Crystal  Symmetry  Case  Method  Remark  Formation energy [eV per atom]
PdBi  Pm-3m  -  PBE  -  -0.23
ordered HgS0.75Se0.25  P3m1  -  r2SCAN  -  -0.23
SnGe6Si  P3m1  -  LDA  doubtful: it includes the strain energy of another functional's geometry  0.05
alpha-bismuth monoiodide  -  starting from C2/m structure 2  PBE+D3(BJ)  -  -0.50
GeBi2SeTe3  R3m  -  optB88-vdW  doubtful: it includes the strain energy of another functional's geometry  -0.23
InGa3Se4  P3m1  -  PET-OMAD-S+D3(BJ) (machine-learned potential)  -  -0.48
BaLa3Sb3S  P-6m2  -  PET-OMat-S (machine-learned potential)  -  -1.24
Pt3Ir3Ti2B2  P4mm  -  r2SCAN  -  -0.47